formula; case; method; remark; ground-state q_Bader(Hf) [e]; net Bader charge of the core-ionized hafnium atom, core-hole charge included [e]
a-HfO₂ with OH coverage of 6.7 nm⁻²; "surface Hf atom (bonded to 6 O, and to As of the adsorbate; 3.3 Å below the adsorbate-free surface's top heavy atom) beside intact adsorbed AsH3, surface concentration Γ = 0.84 nm⁻²"; r2SCAN on r2SCAN+rVV10 geometries; one small patch, and a learned potential made the glass; 2.59; 2.72